DFT results

R-type MoSe₂ homobilayer with AbA BcB stacking, at +4% biaxial strain, sites lettered from the bottom, anions in capitals by LDA (remark: not checked against measurements) → spacing of the atomic planes bounding the van der Waals gap 2.942 Å, potential step (top vacuum minus bottom vacuum) -88.4 mV, interlayer shear mode frequency in the rigid-layer approximation 21.4 cm⁻¹, interlayer breathing mode of rigid layers 32.8 cm⁻¹, energy spacing between the highest and second-highest valence bands at K 99 meV, average electrostatic potential at the top-layer atoms relative to the bottom-layer atoms -85.7 mV
Si₃H₈* dissociation into SiH₃SiHSiH₃* and H* on the Si-terminated (112) surface of tetragonal MoSi₂ with 12.1 preadsorbed O atoms per nm², 1.24 nm² cell by RPBE//rev-vdW-DF2 (remark: the layer has a lower arrangement that the search missed; the surface itself rearranges; may include a further rebuilding of the surface) → transition-state energy referenced to the vapour-phase reactant 1.42 eV
initially clean W(110) surface with Cl at a coverage of 3.5 × 10¹⁴ cm⁻², recoil ejection of Cl from the surface, kick along the outward normal to the Cl atom, which has 3 Cl-W bonds to the surface and is outermost, 0.85 nm² cell at 0 K by r2SCAN molecular dynamics (remark: not checked against measurements) → estimated outward kinetic energy of the ejected Cl atom after a recoil of 4.479 eV 0.13 eV, estimated outward kinetic energy of the ejected Cl atom after a recoil of 6.295 eV 1.97 eV
nickel silicide (NiSi₂), (331) face, fluorite structure, unreconstructed, terrace ending in a whole Si-Ni-Si layer, vicinal to (111), lowest-energy edge termination in PBEsol at midway chemical potentials, whose least coordinated atom is Ni with 6 neighbours, stoichiometric by r2SCAN+rVV10 on rescaled PBEsol geometries (remark: not checked against measurements) → surface energy per unit area 1.5 J/m^2
amorphous SiO₂ with 4.1 OH/nm², reaction Ru(tmm)(CO)3 → Ru(tmm)(CO)2* + CO (Ru(tmm)(CO)3 = tricarbonyl(trimethylenemethane)ruthenium) at a full inhibitor layer of benzotriazole (bound by benzotriazole + OH* → C6H4N3* + H2O; 2.1 per nm²), 1.45 nm² cell, gas at 10 Pa by transition-state theory on optB88-vdW//r2SCAN+rVV10 (remark: not checked against measurements; an unconfirmed saddle; one patch of a glass that a learned potential made; the slab has a lower form; with estimated vibrations) → log10 of the forward rate constant from the adsorbed state (s⁻¹) at 250 °C -9.4
CH₃C(CH₃)NCCHN(a) → CH₃C(CH₂)NCCHN(a) + H(a) on CoSi(100)-Co/Si by r2SCAN+rVV10//rev-vdW-DF2 (remark: the same calculation in rev-vdW-DF2 missed its lab check; the slab's lower magnetic state isn't used) → reaction barrier measured from the adsorbed reactant 0.58 eV
cyclo-C(CH₂CH₃)(O)CCCHCH_ads at the Ru(101̄5) surface by rev-vdW-DF2 → q_Bader(ads) -1.25 e, work function shift on adsorption at 1 adsorbate per 1.35 nm² -0.36 eV, upper end of the adsorbate's harmonic vibrational spectrum 3030 cm⁻¹
H₂Se adsorbate on a clean NiAl(110) substrate, coverage 1.08 per nm², intact by r2SCAN+rVV10 (remark: at best metastable, as a reacted form is lower in r2SCAN+rVV10) → d_min(Se_ads-Ni_surf) 2.40 Å, largest change in d(Se–H) from the free to the adsorbed molecule 0.018 Å
reduced-density amorphous InGaZnO₄ (ρ = 4.75 g cm⁻³), Ga atom (bonded to 4 O and 1 H; to 5 O without the defect; 2.16 Å from the defect) at an O vacancy holding one H (charge -1; as H on metal; the missing O was bonded to 1 In, 2 Ga and 1 Zn; nearest metals Ga at 1.9 Å, Ga at 2.2 Å, In at 2.3 Å, Ga at 2.9 Å and Zn at 3.0 Å) by r²SCAN (remark: such values missed their lab check; a learned potential made the glass; metals trap two of the electrons, and in HSE06 such forms are almost never as stable as charge +1) → ⁷¹Ga quadrupole coupling C_Q (eQV_zz/h) -25.2 MHz, η (EFG) 0.79
bare (0001) face of cobalt, reaction Ru(tmm)(CO)3 → C7H5O3Ru* + H* (by C-H scission; Ru(tmm)(CO)3 = tricarbonyl(trimethylenemethane)ruthenium) at a full inhibitor layer of (dimethylamino)trimethylsilane (bound by SiMe3(NMe2) → SiC5H14N* + ½ H2; 2.0 per nm²), 1.47 nm² cell, gas at 10 Pa by transition-state theory on optB88-vdW//r2SCAN+rVV10 (remark: not checked against measurements; from a constrained structure, not a true saddle; the inhibitors move aside, over an unknown barrier; the top may be a constrained point on the way into the layer; with estimated vibrations) → log10 of the forward rate constant from the adsorbed state (s⁻¹) at 250 °C 5.1
cleavage of the TaF₅–AsH₃ bond in gas-phase TaF₅(AsH₃) by ωB97M-V//ωB97X-D3(BJ) (remark: not checked against measurements) → bond dissociation energy D_0 0.44 eV
single V atom on freestanding 1H-TaS₂ monolayer with one S vacancy in the top S layer by RPBE on rev-vdW-DF2 geometries (remark: the same calculation in r2SCAN+rVV10 missed its lab check) → energy at the top of the pass-through barrier, relative to the atom far from the sheet -2.00 eV, saddle-point energy for permeation through the sheet, relative to an adatom on the pristine sheet 2.63 eV